Relaxed structures from a DFT study of ZnS (F-43m); in tension along [100]

They can include metastable forms, forms that only their symmetry keeps from distorting, and reference structures, such as a clean host or a free molecule. Many lattices were held, and may come from another functional.

The crystal (ZnS), relaxed in r2SCAN with its tensile strain held at 1% and its other strains free:
{"group": "I-4m2", "cell": {"a": 3.799, "c": 5.447}, "sites": [["S", "2d", 0, 0.5, 0.75], ["Zn", "2a", 0, 0, 0]]}

The crystal (ZnS), relaxed in r2SCAN with its tensile strain held at 2.5% and its other strains free:
{"group": "I-4m2", "cell": {"a": 3.778, "c": 5.528}, "sites": [["S", "2d", 0, 0.5, 0.75], ["Zn", "2a", 0, 0, 0]]}

The crystal (ZnS), relaxed in r2SCAN with its tensile strain held at 5% and its other strains free:
{"group": "I-4m2", "cell": {"a": 3.745, "c": 5.663}, "sites": [["S", "2d", 0, 0.5, 0.75], ["Zn", "2a", 0, 0, 0]]}

The crystal (ZnS), relaxed in r2SCAN with its tensile strain held at 7.5% and its other strains free:
{"group": "I-4m2", "cell": {"a": 3.715, "c": 5.797}, "sites": [["S", "2d", 0, 0.5, 0.75], ["Zn", "2a", 0, 0, 0]]}

The crystal (ZnS), relaxed in r2SCAN with its tensile strain held at 10% and its other strains free:
{"group": "I-4m2", "cell": {"a": 3.686, "c": 5.932}, "sites": [["S", "2d", 0, 0.5, 0.75], ["Zn", "2a", 0, 0, 0]]}

The crystal (ZnS), relaxed in r2SCAN with its tensile strain held at 12.5% and its other strains free:
{"group": "I-4m2", "cell": {"a": 3.66, "c": 6.067}, "sites": [["S", "2d", 0, 0.5, 0.75], ["Zn", "2a", 0, 0, 0]]}

The crystal (ZnS), relaxed in r2SCAN with its tensile strain held at 15% and its other strains free:
{"group": "I-4m2", "cell": {"a": 3.636, "c": 6.202}, "sites": [["S", "2d", 0, 0.5, 0.75], ["Zn", "2a", 0, 0, 0]]}

The crystal (ZnS), relaxed in r2SCAN with its tensile strain held at 17.5% and its other strains free:
{"group": "I-4m2", "cell": {"a": 3.615, "c": 6.337}, "sites": [["S", "2d", 0, 0.5, 0.75], ["Zn", "2a", 0, 0, 0]]}

The crystal (ZnS), relaxed in r2SCAN with its tensile strain held at 20% and its other strains free:
{"group": "I-4m2", "cell": {"a": 3.595, "c": 6.472}, "sites": [["S", "2d", 0, 0.5, 0.75], ["Zn", "2a", 0, 0, 0]]}

The crystal (ZnS), relaxed in r2SCAN with its tensile strain held at 22.5% and its other strains free:
{"group": "I-4m2", "cell": {"a": 3.577, "c": 6.606}, "sites": [["S", "2d", 0, 0.5, 0.75], ["Zn", "2a", 0, 0, 0]]}

The crystal (ZnS), relaxed in r2SCAN with its tensile strain held at 25% and its other strains free:
{"group": "I-4m2", "cell": {"a": 3.563, "c": 6.741}, "sites": [["S", "2d", 0, 0.5, 0.75], ["Zn", "2a", 0, 0, 0]]}

The crystal (ZnS), relaxed in r2SCAN with its tensile strain held at 27.5% and its other strains free:
{"group": "I-4m2", "cell": {"a": 3.551, "c": 6.876}, "sites": [["S", "2d", 0, 0.5, 0.75], ["Zn", "2a", 0, 0, 0]]}

The crystal (ZnS), relaxed in r2SCAN with its tensile strain held at 30% and its other strains free:
{"group": "I-4m2", "cell": {"a": 3.539, "c": 7.011}, "sites": [["S", "2d", 0, 0.5, 0.75], ["Zn", "2a", 0, 0, 0]]}

The crystal (ZnS), relaxed in r2SCAN with its tensile strain held at 32.5% and its other strains free:
{"group": "I-4m2", "cell": {"a": 3.53, "c": 7.146}, "sites": [["S", "2d", 0, 0.5, 0.75], ["Zn", "2a", 0, 0, 0]]}

The crystal (ZnS), relaxed in r2SCAN with its tensile strain held at 35% and its other strains free:
{"group": "I-4m2", "cell": {"a": 3.523, "c": 7.28}, "sites": [["S", "2d", 0, 0.5, 0.75], ["Zn", "2a", 0, 0, 0]]}

The crystal (ZnS), relaxed in r2SCAN with its tensile strain held at 37.5% and its other strains free:
{"group": "I-4m2", "cell": {"a": 3.517, "c": 7.415}, "sites": [["S", "2d", 0, 0.5, 0.75], ["Zn", "2a", 0, 0, 0]]}

The crystal (ZnS), relaxed in r2SCAN with its tensile strain held at 40% and its other strains free:
{"group": "I-4m2", "cell": {"a": 3.512, "c": 7.55}, "sites": [["S", "2d", 0, 0.5, 0.75], ["Zn", "2a", 0, 0, 0]]}

The crystal (ZnS), relaxed in r2SCAN with its tensile strain held at 42.5% and its other strains free:
{"group": "I-4m2", "cell": {"a": 3.507, "c": 7.685}, "sites": [["S", "2d", 0, 0.5, 0.75], ["Zn", "2a", 0, 0, 0]]}

The crystal (ZnS), relaxed in r2SCAN with its tensile strain held at 45% and its other strains free:
{"group": "I-4m2", "cell": {"a": 3.503, "c": 7.82}, "sites": [["S", "2d", 0, 0.5, 0.75], ["Zn", "2a", 0, 0, 0]]}

The crystal (ZnS), relaxed in r2SCAN with its tensile strain held at 47.5% and its other strains free:
{"group": "I-4m2", "cell": {"a": 3.498, "c": 7.955}, "sites": [["S", "2d", 0, 0.5, 0.75], ["Zn", "2a", 0, 0, 0]]}

The crystal (ZnS), relaxed in r2SCAN with its tensile strain held at 52.5% and its other strains free:
{"group": "I-4m2", "cell": {"a": 3.482, "c": 8.224}, "sites": [["S", "2d", 0, 0.5, 0.75], ["Zn", "2a", 0, 0, 0]]}

The crystal (ZnS), relaxed in r2SCAN with its tensile strain held at 55% and its other strains free:
{"group": "I-4m2", "cell": {"a": 3.464, "c": 8.359}, "sites": [["S", "2d", 0, 0.5, 0.75], ["Zn", "2a", 0, 0, 0]]}

The crystal (ZnS), relaxed in r2SCAN with its tensile strain held at 57.5% and its other strains free:
{"group": "I-4m2", "cell": {"a": 3.429, "c": 8.494}, "sites": [["S", "2d", 0, 0.5, 0.75], ["Zn", "2a", 0, 0, 0]]}

The crystal (ZnS), relaxed in r2SCAN with its tensile strain held at 50% and its other strains free:
{"group": "I-4m2", "cell": {"a": 3.49, "c": 8.089}, "sites": [["S", "2d", 0, 0.5, 0.75], ["Zn", "2a", 0, 0, 0]]}

The crystal (ZnS), relaxed in PBEsol with its tensile strain held at 1% and its other strains free:
{"group": "I-4m2", "cell": {"a": 3.776, "c": 5.413}, "sites": [["S", "2d", 0, 0.5, 0.75], ["Zn", "2a", 0, 0, 0]]}

The crystal (ZnS), relaxed in PBEsol with its tensile strain held at 2.5% and its other strains free:
{"group": "I-4m2", "cell": {"a": 3.755, "c": 5.494}, "sites": [["S", "2d", 0, 0.5, 0.75], ["Zn", "2a", 0, 0, 0]]}

The crystal (ZnS), relaxed in PBEsol with its tensile strain held at 5% and its other strains free:
{"group": "I-4m2", "cell": {"a": 3.722, "c": 5.628}, "sites": [["S", "2d", 0, 0.5, 0.75], ["Zn", "2a", 0, 0, 0]]}

The crystal (ZnS), relaxed in PBEsol with its tensile strain held at 7.5% and its other strains free:
{"group": "I-4m2", "cell": {"a": 3.691, "c": 5.762}, "sites": [["S", "2d", 0, 0.5, 0.75], ["Zn", "2a", 0, 0, 0]]}

The crystal (ZnS), relaxed in PBEsol with its tensile strain held at 10% and its other strains free:
{"group": "I-4m2", "cell": {"a": 3.661, "c": 5.896}, "sites": [["S", "2d", 0, 0.5, 0.75], ["Zn", "2a", 0, 0, 0]]}

The crystal (ZnS), relaxed in PBEsol with its tensile strain held at 12.5% and its other strains free:
{"group": "I-4m2", "cell": {"a": 3.634, "c": 6.03}, "sites": [["S", "2d", 0, 0.5, 0.75], ["Zn", "2a", 0, 0, 0]]}

The crystal (ZnS), relaxed in PBEsol with its tensile strain held at 15% and its other strains free:
{"group": "I-4m2", "cell": {"a": 3.609, "c": 6.164}, "sites": [["S", "2d", 0, 0.5, 0.75], ["Zn", "2a", 0, 0, 0]]}

The crystal (ZnS), relaxed in PBEsol with its tensile strain held at 17.5% and its other strains free:
{"group": "I-4m2", "cell": {"a": 3.587, "c": 6.297}, "sites": [["S", "2d", 0, 0.5, 0.75], ["Zn", "2a", 0, 0, 0]]}

The crystal (ZnS), relaxed in PBEsol with its tensile strain held at 20% and its other strains free:
{"group": "I-4m2", "cell": {"a": 3.565, "c": 6.431}, "sites": [["S", "2d", 0, 0.5, 0.75], ["Zn", "2a", 0, 0, 0]]}

The crystal (ZnS), relaxed in PBEsol with its tensile strain held at 22.5% and its other strains free:
{"group": "I-4m2", "cell": {"a": 3.547, "c": 6.565}, "sites": [["S", "2d", 0, 0.5, 0.75], ["Zn", "2a", 0, 0, 0]]}

The crystal (ZnS), relaxed in PBEsol with its tensile strain held at 25% and its other strains free:
{"group": "I-4m2", "cell": {"a": 3.531, "c": 6.699}, "sites": [["S", "2d", 0, 0.5, 0.75], ["Zn", "2a", 0, 0, 0]]}

The crystal (ZnS), relaxed in PBEsol with its tensile strain held at 27.5% and its other strains free:
{"group": "I-4m2", "cell": {"a": 3.517, "c": 6.833}, "sites": [["S", "2d", 0, 0.5, 0.75], ["Zn", "2a", 0, 0, 0]]}

The crystal (ZnS), relaxed in PBEsol with its tensile strain held at 30% and its other strains free:
{"group": "I-4m2", "cell": {"a": 3.504, "c": 6.967}, "sites": [["S", "2d", 0, 0.5, 0.75], ["Zn", "2a", 0, 0, 0]]}

The crystal (ZnS), relaxed in PBEsol with its tensile strain held at 32.5% and its other strains free:
{"group": "I-4m2", "cell": {"a": 3.494, "c": 7.101}, "sites": [["S", "2d", 0, 0.5, 0.75], ["Zn", "2a", 0, 0, 0]]}

The crystal (ZnS), relaxed in PBEsol with its tensile strain held at 35% and its other strains free:
{"group": "I-4m2", "cell": {"a": 3.484, "c": 7.235}, "sites": [["S", "2d", 0, 0.5, 0.75], ["Zn", "2a", 0, 0, 0]]}

The crystal (ZnS), relaxed in PBEsol with its tensile strain held at 37.5% and its other strains free:
{"group": "I-4m2", "cell": {"a": 3.476, "c": 7.369}, "sites": [["S", "2d", 0, 0.5, 0.75], ["Zn", "2a", 0, 0, 0]]}

The crystal (ZnS), relaxed in PBEsol with its tensile strain held at 40% and its other strains free:
{"group": "I-4m2", "cell": {"a": 3.468, "c": 7.503}, "sites": [["S", "2d", 0, 0.5, 0.75], ["Zn", "2a", 0, 0, 0]]}

The crystal (ZnS), relaxed in PBEsol with its tensile strain held at 42.5% and its other strains free:
{"group": "I-4m2", "cell": {"a": 3.461, "c": 7.637}, "sites": [["S", "2d", 0, 0.5, 0.75], ["Zn", "2a", 0, 0, 0]]}

The crystal (ZnS), relaxed in PBEsol with its tensile strain held at 45% and its other strains free:
{"group": "I-4m2", "cell": {"a": 3.451, "c": 7.771}, "sites": [["S", "2d", 0, 0.5, 0.75], ["Zn", "2a", 0, 0, 0]]}

The crystal (ZnS), relaxed in PBEsol with its tensile strain held at 50% and its other strains free:
{"group": "I-4m2", "cell": {"a": 3.412, "c": 8.039}, "sites": [["S", "2d", 0, 0.5, 0.75], ["Zn", "2a", 0, 0, 0]]}

The crystal (ZnS), relaxed in PBEsol with its tensile strain held at 52.5% and its other strains free:
{"group": "I-4m2", "cell": {"a": 3.366, "c": 8.173}, "sites": [["S", "2d", 0, 0.5, 0.75], ["Zn", "2a", 0, 0, 0]]}

The crystal (ZnS), relaxed in PBEsol with its tensile strain held at 47.5% and its other strains free:
{"group": "I-4m2", "cell": {"a": 3.433, "c": 7.905}, "sites": [["S", "2d", 0, 0.5, 0.75], ["Zn", "2a", 0, 0, 0]]}

The crystal (ZnS), relaxed in RPBE with its tensile strain held at 1% and its other strains free:
{"group": "I-4m2", "cell": {"a": 3.885, "c": 5.568}, "sites": [["S", "2d", 0, 0.5, 0.75], ["Zn", "2a", 0, 0, 0]]}

The crystal (ZnS), relaxed in RPBE with its tensile strain held at 2.5% and its other strains free:
{"group": "I-4m2", "cell": {"a": 3.865, "c": 5.651}, "sites": [["S", "2d", 0, 0.5, 0.75], ["Zn", "2a", 0, 0, 0]]}

The crystal (ZnS), relaxed in RPBE with its tensile strain held at 5% and its other strains free:
{"group": "I-4m2", "cell": {"a": 3.834, "c": 5.789}, "sites": [["S", "2d", 0, 0.5, 0.75], ["Zn", "2a", 0, 0, 0]]}

The crystal (ZnS), relaxed in RPBE with its tensile strain held at 7.5% and its other strains free:
{"group": "I-4m2", "cell": {"a": 3.804, "c": 5.927}, "sites": [["S", "2d", 0, 0.5, 0.75], ["Zn", "2a", 0, 0, 0]]}

The crystal (ZnS), relaxed in RPBE with its tensile strain held at 10% and its other strains free:
{"group": "I-4m2", "cell": {"a": 3.778, "c": 6.064}, "sites": [["S", "2d", 0, 0.5, 0.75], ["Zn", "2a", 0, 0, 0]]}

The crystal (ZnS), relaxed in RPBE with its tensile strain held at 12.5% and its other strains free:
{"group": "I-4m2", "cell": {"a": 3.754, "c": 6.202}, "sites": [["S", "2d", 0, 0.5, 0.75], ["Zn", "2a", 0, 0, 0]]}

The crystal (ZnS), relaxed in RPBE with its tensile strain held at 15% and its other strains free:
{"group": "I-4m2", "cell": {"a": 3.731, "c": 6.34}, "sites": [["S", "2d", 0, 0.5, 0.75], ["Zn", "2a", 0, 0, 0]]}

The crystal (ZnS), relaxed in RPBE with its tensile strain held at 17.5% and its other strains free:
{"group": "I-4m2", "cell": {"a": 3.71, "c": 6.478}, "sites": [["S", "2d", 0, 0.5, 0.75], ["Zn", "2a", 0, 0, 0]]}

The crystal (ZnS), relaxed in RPBE with its tensile strain held at 20% and its other strains free:
{"group": "I-4m2", "cell": {"a": 3.692, "c": 6.616}, "sites": [["S", "2d", 0, 0.5, 0.75], ["Zn", "2a", 0, 0, 0]]}

The crystal (ZnS), relaxed in RPBE with its tensile strain held at 22.5% and its other strains free:
{"group": "I-4m2", "cell": {"a": 3.677, "c": 6.753}, "sites": [["S", "2d", 0, 0.5, 0.75], ["Zn", "2a", 0, 0, 0]]}

The crystal (ZnS), relaxed in RPBE with its tensile strain held at 25% and its other strains free:
{"group": "I-4m2", "cell": {"a": 3.664, "c": 6.891}, "sites": [["S", "2d", 0, 0.5, 0.75], ["Zn", "2a", 0, 0, 0]]}

The crystal (ZnS), relaxed in RPBE with its tensile strain held at 27.5% and its other strains free:
{"group": "I-4m2", "cell": {"a": 3.653, "c": 7.029}, "sites": [["S", "2d", 0, 0.5, 0.75], ["Zn", "2a", 0, 0, 0]]}

The crystal (ZnS), relaxed in RPBE with its tensile strain held at 30% and its other strains free:
{"group": "I-4m2", "cell": {"a": 3.644, "c": 7.167}, "sites": [["S", "2d", 0, 0.5, 0.75], ["Zn", "2a", 0, 0, 0]]}

The crystal (ZnS), relaxed in RPBE with its tensile strain held at 32.5% and its other strains free:
{"group": "I-4m2", "cell": {"a": 3.637, "c": 7.305}, "sites": [["S", "2d", 0, 0.5, 0.75], ["Zn", "2a", 0, 0, 0]]}

The crystal (ZnS), relaxed in RPBE with its tensile strain held at 35% and its other strains free:
{"group": "I-4m2", "cell": {"a": 3.632, "c": 7.443}, "sites": [["S", "2d", 0, 0.5, 0.75], ["Zn", "2a", 0, 0, 0]]}

The crystal (ZnS), relaxed in RPBE with its tensile strain held at 37.5% and its other strains free:
{"group": "I-4m2", "cell": {"a": 3.627, "c": 7.58}, "sites": [["S", "2d", 0, 0.5, 0.75], ["Zn", "2a", 0, 0, 0]]}

The crystal (ZnS), relaxed in RPBE with its tensile strain held at 40% and its other strains free:
{"group": "I-4m2", "cell": {"a": 3.624, "c": 7.718}, "sites": [["S", "2d", 0, 0.5, 0.75], ["Zn", "2a", 0, 0, 0]]}

The crystal (ZnS), relaxed in RPBE with its tensile strain held at 42.5% and its other strains free:
{"group": "I-4m2", "cell": {"a": 3.622, "c": 7.856}, "sites": [["S", "2d", 0, 0.5, 0.75], ["Zn", "2a", 0, 0, 0]]}

The crystal (ZnS), relaxed in RPBE with its tensile strain held at 45% and its other strains free:
{"group": "I-4m2", "cell": {"a": 3.619, "c": 7.994}, "sites": [["S", "2d", 0, 0.5, 0.75], ["Zn", "2a", 0, 0, 0]]}

The crystal (ZnS), relaxed in RPBE with its tensile strain held at 47.5% and its other strains free:
{"group": "I-4m2", "cell": {"a": 3.616, "c": 8.132}, "sites": [["S", "2d", 0, 0.5, 0.75], ["Zn", "2a", 0, 0, 0]]}

The crystal (ZnS), relaxed in RPBE with its tensile strain held at 52.5% and its other strains free:
{"group": "I-4m2", "cell": {"a": 3.604, "c": 8.407}, "sites": [["S", "2d", 0, 0.5, 0.75], ["Zn", "2a", 0, 0, 0]]}

The crystal (ZnS), relaxed in RPBE with its tensile strain held at 55% and its other strains free:
{"group": "I-4m2", "cell": {"a": 3.59, "c": 8.545}, "sites": [["S", "2d", 0, 0.5, 0.75], ["Zn", "2a", 0, 0, 0]]}

The crystal (ZnS), relaxed in RPBE with its tensile strain held at 57.5% and its other strains free:
{"group": "I-4m2", "cell": {"a": 3.566, "c": 8.683}, "sites": [["S", "2d", 0, 0.5, 0.75], ["Zn", "2a", 0, 0, 0]]}

The crystal (ZnS), relaxed in RPBE with its tensile strain held at 50% and its other strains free:
{"group": "I-4m2", "cell": {"a": 3.61, "c": 8.27}, "sites": [["S", "2d", 0, 0.5, 0.75], ["Zn", "2a", 0, 0, 0]]}
